First-principles data

formula	symmetry	system	functional	remark	result
Y2CoMnCSi2	Cm	uniaxially strained by -1% along [001]	SevenNet-0 (machine-learned potential)	-	E_strained − E_unstrained 0.634 meV/atom; uniaxial stress (+ tensile, − compressive) -1.273 GPa
SrMgAg2In2	P-3m1	under biaxial strain of +1% in the (0001) plane, other dimensions fixed	r2SCAN	doubtful	E_strained − E_unstrained 2.186 meV/atom
HfSi4C4Sn	Cm	+1.5% biaxial strain in the (001) plane	PBEsol	-	E_strained − E_unstrained 4.998 meV/atom; average in-plane stress (σ_xx + σ_yy)/2 (tensile > 0) 3.746 GPa
TaNbN2	Imm2	-3% biaxial strain in the (001) plane, other dimensions held	PET-OMAD-S+D3(BJ) (machine-learned potential)	-	E_strained − E_unstrained 55.02 meV/atom; average in-plane stress (σ_xx + σ_yy)/2 (tensile > 0) -30.27 GPa
GaAl6NAs6	Cm	+2.4% [100] uniaxial strain, lateral dimensions fixed	MACE-MPA-0 (machine-learned potential)	-	E_strained − E_unstrained 3.982 meV/atom; uniaxial stress (+ tensile, − compressive) 2.478 GPa
In4Al2NAs5	P3m1	ε_biax = -2% in the (0001) plane	N12	-	E_strained − E_unstrained 8.413 meV/atom; average in-plane stress (σ_xx + σ_yy)/2 (tensile > 0) -2.806 GPa
α-PbO2-type SnO2	Pbcn	-4.5% biaxial strain in the (100) plane, other dimensions held	rigid-ion Morse (force field)	-	E_strained − E_unstrained 77.88 meV/atom; average in-plane stress (σ_xx + σ_yy)/2 (tensile > 0) -25.75 GPa
ordered Cd0.75Mg0.25S0.5Se0.5	Cmmm	uniaxially strained by +1% along [010]	SOGGA11	-	E_strained − E_unstrained 0.588 meV/atom; uniaxial stress (+ tensile, − compressive) 1.197 GPa
Pb2CdSSe2	I4mm	ε_biax = +1.6% in the (001) plane	r2SCAN	-	E_strained − E_unstrained 4.464 meV/atom; average in-plane stress (σ_xx + σ_yy)/2 (tensile > 0) 1.730 GPa
Mg4WTe3O16	C2	under biaxial strain of -3% in the (001) plane, other dimensions fixed	HSE06	doubtful: two programs disagree under PBEsol	E_strained − E_unstrained 22.77 meV/atom
ordered Hf1.5Zr0.5C	Pm	uniaxially strained by -1% along [010]	SevenNet-l3i5 (machine-learned potential)	-	E_strained − E_unstrained 0.982 meV/atom; uniaxial stress (+ tensile, − compressive) -1.837 GPa
MoRh6Sn	P4/mmm	ε_biax = -1% in the (001) plane	SevenNet-0 (machine-learned potential)	-	E_strained − E_unstrained 2.141 meV/atom; average in-plane stress (σ_xx + σ_yy)/2 (tensile > 0) -2.338 GPa
YSc2Pd3	P4/mmm	ε_biax = +1.6% in the (001) plane	PBEsol	doubtful	E_strained − E_unstrained 5.604 meV/atom
YSi2	P6/mmm	+2.25% shear strain between [1-100] and [11-20]	r2SCAN	doubtful: the k-mesh, or the interpolation on it, may be too coarse	E_strained − E_unstrained -1.202 meV/atom; shear stress σ_s -0.668 GPa
Mn5Fe	Cm	ε_biax = +0.8% in the (100) plane	PET-OMat-S (machine-learned potential)	-	E_strained − E_unstrained 1.396 meV/atom; average in-plane stress (σ_xx + σ_yy)/2 (tensile > 0) 2.616 GPa
Hf2Ge	I4/mcm	+3% uniaxial strain along [110], other dimensions held	HSE06	doubtful	E_strained − E_unstrained 13.08 meV/atom